{"compound": "Li2HgSe2", "space_group": "C2/m, no. 12", "method": "r2SCAN meta-GGA", "electronic permittivity": 5.78}
{"compound": "TlBiGe2Se6", "space_group": "P1, no. 1", "method": "r2SCAN meta-GGA", "electronic permittivity": 8.56}
{"compound": "TaF5", "space_group": "C2/m, no. 12", "method": "HSE06 hybrid DFT", "electronic permittivity": 1.84, "lowest optical vibration at Γ [cm⁻¹]": 17, "highest vibration at Γ, with the longitudinal shift [cm⁻¹]": 756}
{"compound": "La3CuGeS7", "space_group": "P6_3, no. 173", "method": "r2SCAN meta-GGA", "electronic permittivity": 6.72, "lowest optical vibration at Γ [cm⁻¹]": 52, "highest vibration at Γ, with the longitudinal shift [cm⁻¹]": 429, "mean frequency of the polar vibrations [cm⁻¹]": 122}
{"compound": "CaB2O4", "space_group": "Pbcn, no. 60", "method": "r2SCAN meta-GGA", "electronic permittivity": 2.73, "lowest optical vibration at Γ [cm⁻¹]": 74, "highest vibration at Γ, with the longitudinal shift [cm⁻¹]": 1604}
{"compound": "HfNI", "space_group": "P2_1/m, no. 11", "method": "r2SCAN meta-GGA", "electronic permittivity": 5.24}
{"compound": "Ba(N3)Cl", "space_group": "P2_1/m, no. 11", "method": "r2SCAN meta-GGA", "electronic permittivity": 3.08, "lowest optical vibration at Γ [cm⁻¹]": 63, "highest vibration at Γ, with the longitudinal shift [cm⁻¹]": 2209}
{"compound": "RhPS", "space_group": "Pca21", "method": "r2SCAN meta-GGA", "electronic permittivity": 15.21, "lowest optical vibration at Γ [cm⁻¹]": 168, "highest vibration at Γ, with the longitudinal shift [cm⁻¹]": 483, "polar coupling factor 1/ε∞ − 1/ε0": 0.0102}
{"compound": "(NO2)BrF6", "space_group": "C2/m, no. 12", "method": "r2SCAN meta-GGA", "electronic permittivity": 2.42}
{"compound": "CuBe2GaS4", "space_group": "I-42m", "method": "r2SCAN meta-GGA", "electronic permittivity": 5.99, "lowest optical vibration at Γ [cm⁻¹]": 126, "highest vibration at Γ, with the longitudinal shift [cm⁻¹]": 609, "mean frequency of the polar vibrations [cm⁻¹]": 313}
{"compound": "TiO2", "space_group": "C2/m", "method": "DFT (PBEsol)", "electronic permittivity": 6.90, "lowest optical vibration at Γ [cm⁻¹]": 58, "highest vibration at Γ, with the longitudinal shift [cm⁻¹]": 793, "largest principal Born charge of Ti [e]": 7.51, "largest principal refractive index": 2.82, "experimental value": "TiO2 (rutile, P42/mnm): electronic permittivity = 7.37 (weighted mean over directions)"}
{"compound": "Li4TeO5", "space_group": "P-1, no. 2", "method": "HSE06 hybrid DFT", "electronic permittivity": 3.09, "lowest optical vibration at Γ [cm⁻¹]": 77, "highest vibration at Γ, with the longitudinal shift [cm⁻¹]": 816}